Simulation summary

AsFCl₂ [Cm], 2 GPa; HSE06+D3(BJ); me* 0.74 m0